First-principles data

- a-InGaZnO (In:Ga:Zn = 1:2:1), Ga atom (bonded to 4 O; 3.18 Å from the defect) (the lower in shift of 2 such) at interstitial H (charge +1; as a hydroxyl; nearest metals Zn at 2.5 Å, Zn at 2.5 Å, Zn at 2.5 Å, Ga at 3.2 Å and Ga at 3.2 Å): r2SCAN meta-GGA (remark: not checked against measurements; a learned potential made the glass; without the cell's charged background, about 0.2 eV higher per unit of positive charge; with the core hole its sign may differ) initial-state Ga 1s core-level shift (CLS) from the mean Ga binding energy in the defect-free film -0.09 eV, Ga 1s binding energy shift in the initial-state approximation, relative to the same atom without the defect -0.06 eV
- In-Ga-O in the amorphous phase (In:Ga at. ratio 1:1), O atom (bonded to 1 In and 2 Ga at 1.82 to 2.21 Å), defect-free, quenched sample 2: r2SCAN meta-GGA (remark: such values missed their lab check; a learned potential made the glass) C_Q(¹⁷O) 4.44 MHz, electric-field-gradient (EFG) asymmetry η 0.69
- gas-phase dissociative ionization e⁻ + Ru(CO)2(CNMe) → Ru(CO)(CNMe)⁺ + CO + 2 e⁻, CNMe: methyl isocyanide: r2SCAN-D4//ωB97X-D3(BJ) (remark: not checked against measurements) thermochemical threshold at 0 K 8.56 eV
- bare (100)-oriented silicon surface with asymmetric dimers in a primitive (2×2) pattern, N atom (in C2H6N; bonded to 2 C, and to Si of the surface) of the adsorbed product of the step HfCp(NMe2)3 → Hf(C5H5)(NMe2)2* + NMe2*, coverage 0.85 per nm²: HSE06 ΔSCF on r2SCAN+rVV10 geometries (remark: not checked against measurements; the product may have lower forms) N 1s BE shift with respect to N attached to 2 C and one Hf in the free CpHf(NMe2)3 molecule 0.14 eV
- buckhornite (AuBiPb2Te2S3), r2SCAN structure, axes a < c < b: r2SCAN meta-GGA (remark: without dispersion, so weakly bound layers or chains may lie too far apart) G/A (ballistic) across (001) 0.00452 ×10¹⁵ S/m², G/A (ballistic) across (100) 0.108 ×10¹⁵ S/m², G/A (ballistic) across (010) 0.0898 ×10¹⁵ S/m², G/A (ballistic) across (110) 0.112 ×10¹⁵ S/m², G/A (ballistic) across (101) 0.0990 ×10¹⁵ S/m², G/A (ballistic) across (011) 0.0549 ×10¹⁵ S/m²
- non-crystalline Si3N4 with 4.3 surface NH2 and 4.3 surface NH per square nanometer, reaction [C6H5S]* + MoO2Cl2 → Cl* + [C6H5S]MoO2Cl at a full inhibitor layer of benzenethiol (bound by PhSH + NH2* → C6H5S* + NH3; 3.4 per nm²), less one molecule per cell,, 1.16 nm² cell, gas at 10 Pa: transition-state theory on r2SCAN+rVV10 (remark: not checked against measurements; its edge-sharing tetrahedra may be unusually reactive; one patch of a glass that a learned potential made; the slab has a lower form; with estimated vibrations) lg(r_net / s⁻¹) per site, competing pathways excluded, T = 250 °C -10.5, lg(r_net / s⁻¹) per site, competing pathways excluded, T = 400 °C -8.2, lg(r_net / s⁻¹) per site, competing pathways excluded, T = 550 °C -6.7
- indium gallium zinc oxide (P2/m, monoclinic), O vacancy defect adjacent to an interstitial H atom (v(O)–H(i)), Ga and Zn ordered in rows, charge +1, on the O site with 2 Ga at 1.88 to 2.15 Å and 2 Zn at 1.97 Å, atom: O with 2 Ga at 1.87 to 1.96 Å and 2 Zn at 2.05 to 2.20 Å, 2.6 Å from the defect: HSE06 ΔSCF on r2SCAN geometries (remark: such values missed their lab check) O 1s XPS chemical shift vs. the equivalent site in the defect-free crystal 0.77 eV, O 1s core-level binding energy shift relative to the average over O sites in the perfect crystal 1.04 eV
- Si–Si bond-breaking reaction between HF2⁻ and SiH2(OH)-Si(SiH3)(GeH3)2, a cluster model for SiGe, in water, 3 further explicit waters, etchant at 1 mol/L, associative path: r2SCAN-D4/SMD//B3LYP-D4 (remark: this method missed its lab check) ΔG of the reactant complex vs. separated reactants (25 °C) 14.3 kJ mol⁻¹, ΔG(separated reactants → TS1) for Si-F formation with 2 H transfers at 25 °C 44.9 kJ mol⁻¹, G(first intermediate, adduct) − G(separated reactants) at 25 °C 29.3 kJ mol⁻¹, relative Gibbs energy of TS2 (Si-Si cleavage, 25 °C, separated reactants = 0) 35.1 kJ mol⁻¹, G(INT2) − G(separated reactants) at 25 °C (bond broken, new group on the center) 18.7 kJ mol⁻¹, free energy of the H-transfer transition state TS3 relative to the isolated reactants at 25 °C 22.8 kJ mol⁻¹
- a-InGaZnO (In:Ga:Zn = 2:1:1), In atom (bonded to 6 O at 2.19 to 2.27 Å), defect-free, quenched sample 3: LAK on r2SCAN geometries (remark: such values missed their lab check, which had only other elements; a learned potential made the glass) ¹¹⁵In quadrupolar coupling constant C_Q -107 MHz
- a-SiCN:H with 21 at.% H (modeled as Si46N32C26H28), reaction Si-N + H2O → Si-OH + H-N of one molecule with one Si-N bond, at one 1.84 Å bond picked for a low transition state, with the attacked Si bonded to 1 N and 3 C, and the leaving N to 3 Si at angles of 84° and 132° to the bond, in the product: r2SCAN+rVV10 (remark: the glass is a bond-switching model) net charge on the attacked Si by Bader partitioning 2.89 e, AIM charge on the departing nitrogen atom -1.95 e, Bader charge on the O atom of the molecule -1.48 e, Bader charge q(H) of the transferred atom 0.44 e
- H on O's site in a stack of amorphous HfO2 between TaN(001) electrodes, 1.7 Å from the electrode's outer plane at interface 1, at a site bonded to 3 Hf + 1 Ta, 8.0×10¹³ per cm²: r2SCAN meta-GGA (remark: one site in one model; only its sign was checked against measurements) ΔΦB,n (> 0 when the effective work function increases) -0.16 eV
- amorphous SiO2 with 4.1 OH groups per square nanometer, reaction O-H* + O-SiMe2(NMe2)* → (O)2SiMe2* + HNMe2 (later ligand exchange; following O-H* + SiMe2(NMe2)2 → O-SiMe2(NMe2)* + HNMe2; the grafted Si is bonded to one O of the surface), 1.45 nm² cell: r2SCAN+rVV10 (remark: one patch of a glass that a learned potential made) Bader charge of reacting O (TS) -1.58 e, Bader charge of reacting H (TS) 0.47 e, Bader charge of reacting Si (TS) 3.08 e, Bader charge of reacting N (TS) -1.31 e
- hexagonal boron nitride, interstitial Zn atom (Zn(i)): r2SCAN+rVV10 with HSE06 band edges (remark: a lower state may be missing) most positive thermodynamically stable charge state 2 e, lowest stable defect charge state -1 e
- first intermediate in the aqueous cleavage of the Ga-O bond of Ga(OH)2(H2O)-OGa(OH)2(H2O) (a cluster model of Ga2O3) by two HF, 3 further explicit waters, etchant at 1 mol/L, its parts already together, a path on which the metal first binds the new group; at this point: with the bond whole and a new group other than water on the metal: B3LYP-D4/C-PCM Ga-O bond distance (bond to the leaving group) 1.895 Å, d(Ga–F) of the new bond 1.826 Å, angle between the newly bound group and the leaving group at the reaction center 122 degrees
- gas-phase DI process e⁻ + Rh(O2CH)2 → 2e⁻ + Rh(O2CH)⁺ + O2CH: r2SCAN-D4//ωB97X-D3(BJ) (remark: not checked against measurements) thermochemical threshold at 0 K 12.19 eV
- splitting of surface-bound SiCl2N(CH3)2 into surface-bound N(CH3)2 and SiCl2 on the Si-terminated (210) face of TiSi (b shortest, a longest): harmonic transition-state theory on optB88-vdW//rev-vdW-DF2 (remark: the same calculation in rev-vdW-DF2 missed its lab check on barriers) log₁₀ of the forward rate constant kf (s⁻¹) at 200 °C 6.5, log₁₀ of the forward rate constant kf (s⁻¹) at 300 °C 7.7, log₁₀ of the forward rate constant kf (s⁻¹) at 400 °C 8.6, log10 of the reverse rate constant in s⁻¹ at 300 °C, per site at unit coverages 10.8
- Co at the coincidence interface of Cu(111) with O-terminated α-quartz SiO2(0001), substituting for Cu 1.1 Å from the interface plane, one solute atom per 0.66 nm², matched at 4:1 surface cells, rotated by 0°, SiO2 strained by 2.8% and 2.8%: r2SCAN meta-GGA (remark: not checked against measurements; an idealized interface, with no sites tried inside the SiO2) E_seg relative to a substitutional site in bulk Cu (negative if bound) -0.04 eV
- gaseous AlCl2(NC4H8), name: dichloro(pyrrolidino)aluminium: binary-encounter-Bethe (BEB) theory on Hartree-Fock orbitals with an ωB97M-V threshold (remark: not checked against measurements) total EI cross section (70 eV) 20.2 Å², total EI cross section (100 eV) 19.6 Å², total EI cross section (200 eV) 15.4 Å², total EI cross section (500 eV) 8.94 Å², total EI cross section (1000 eV) 5.40 Å²
- amorphous In-Ga-Zn oxide (In:Ga:Zn = 1:1:2), O atom (bonded to 1 In, 1 Ga and 1 Zn; 3.31 Å from the defect) at an O vacancy holding one H (charge +1; as H on metal; the missing O was bonded to 1 Ga and 2 Zn; nearest metals Zn at 1.7 Å, Zn at 1.8 Å, Ga at 2.6 Å, Zn at 3.1 Å and Ga at 3.2 Å): HSE06 on r2SCAN geometries (remark: such values missed their lab check; a learned potential made the glass) C_Q(¹⁷O) 6.22 MHz
- NEt3 adsorbed on bare RuO2(110), coverage 0.85 per nm², intact: r2SCAN+rVV10 (remark: this method missed its lab check; the slab's magnetism is unchecked; the slab's magnetism is probably much exaggerated) adsorption energy, negative when adsorption is favourable -1.85 eV
- the reaction CH3CH2CH2* → CH3CH2CH* + H* on Al-terminated γ-TiAl(110): r2SCAN+rVV10//rev-vdW-DF2 (remark: not checked against measurements; the slab's lower magnetic state isn't used) ΔE_rxn (species adsorbed separately) -0.68 eV
- second intermediate in the aqueous cleavage of the Si-N bond of Si(NHSiH3)3-NH2 (a cluster model of silicon nitride) by OH⁻ with N(CH3)4⁺, 3 further explicit waters, etchant at 1 mol/L, its parts already together, associative path; at this point: adduct: B3LYP-D4/C-PCM Si-N bond distance (bond to the leaving group) 2.178 Å, d(Si–O) of the new bond 1.659 Å, angle between the newly bound group and the leaving group at the reaction center 86 degrees
- Na/Cu(100) (single adatom): transition-state theory on RPBE with r2SCAN+rVV10's prefactor (remark: the same calculation in r2SCAN+rVV10 missed its lab check on barriers) single-path hopping rate in the most favorable direction at 25 °C 7.1e+10 s⁻¹
- single Pt adatom on a free-standing pristine 1H-MoS2 monolayer: r2SCAN+rVV10 (remark: this method missed its lab check) adsorption energy at the most stable site, relative to the isolated atom (positive = bound) 3.12 eV, ΔETS for atom permeation, referenced to the gas-phase atom 1.50 eV, most favourable site energy per Pt atom relative to bulk Pt 2.99 eV, ETS for penetration vs. bulk Pt 7.61 eV
- adsorption structure of MoCl5 on bare, non-hydroxylated α-MoO3(010), coverage 0.77 per nm², intact: rev-vdW-DF2//r2SCAN+rVV10 (remark: not checked against measurements; the gap nearly closes, so it's sensitive to the cell and method) adsorption energy, negative when adsorption is favourable -0.75 eV
- the reaction Rh(CH3C(O)CHC(CH2)O)(CO)2* → Rh(CO)2* + CH3C(O)CHC(CH2)O* on Rh(111): r2SCAN+rVV10//rev-vdW-DF2 (remark: this method puts whole depositions too far uphill; the slab's lower magnetic state isn't used) ΔE_rxn (species adsorbed separately) 0.27 eV
- gaseous S2Cl2, name: disulfur dichloride: B2GP-PLYP-D3(BJ)//ωB97X-D3(BJ) vertical ionization potential 9.90 eV, adiabatic ionization energy 9.30 eV, adiabatic electron affinity EA_ad 2.12 eV
- H-loss channel forming TaHCl2⁻ in DEA to gaseous TaH2Cl2: CCSD(T)//ωB97X-D3(BJ) (remark: not checked against measurements; a ground state's spin is unsure) thermochemical threshold at 0 K 1.90 eV
- In-Zn-O in the amorphous phase (In:Zn at. ratio 1:1), Zn atom (neighbours O at 1.96, 2.02 and 2.04 Å; nearest metal Zn at 2.78 Å; 1.72 Å from the defect) with the most spin in its sphere at an O vacancy (charge +1; the missing O was bonded to 1 In and 2 Zn; nearest metals Zn at 1.7 Å, Zn at 1.9 Å, In at 2.4 Å, In at 3.4 Å and Zn at 3.6 Å): LAK on r2SCAN geometries (remark: a learned potential made the glass; it may ionize in a larger cell; this form is never the stable one in HSE06) local s spin magnetization inside the PAW sphere 0.088 electrons, p-orbital spin population in the atom's PAW sphere 0.068 electrons, l = 2 spin population in the atom's PAW augmentation sphere -0.008 electrons
- the gas-phase reaction Al(C2H5)2(CH3O) → Al(C2H5)2 + CH3O: PBE0-D3(BJ) (remark: not checked against measurements) heat of reaction, ΔH, at 298 K 453.7 kJ mol⁻¹, reaction entropy ΔS at T = 298 K and p = 1 bar 166 J/(mol K)
- PSG with a cation fraction P/(P + Si) of 1/9 (model Si32P4O74), reaction Si-O + H2O → Si-OH + H-O of one molecule with one Si-O bond, at one 1.63 Å bond picked for a low transition state, with the attacked Si bonded to 4 O, and the leaving O to 2 Si at an angle of 126° to the bond, with the molecule beside it, before it reacts: r2SCAN+rVV10 (remark: the glass is a bond-switching model) Si(attacked)–O(leaving) distance 1.64 Å, distance of the molecule's oxygen atom from the attacked silicon atom 4.91 Å, interatomic distance between the reacting molecule's O and the migrating H 0.97 Å, interatomic distance between the departing O and the migrating H 5.25 Å
- decomposition of surface-bound W(OH) to surface-bound WO and hydrogen adatom on W(110): rev-vdW-DF2 TS O···H distance (bond cleavage) 1.26 Å, abs(ν_imag) at the TS, rigid slab 1480 1/cm, net charge on the adsorbate at the saddle point (Bader partitioning) -0.46 e, ZPE correction to the forward barrier -0.14 eV